CaHg2 (Imma) was studied in HSE06 (remark: doubtful), where its calculated band gap equals 0.0 eV.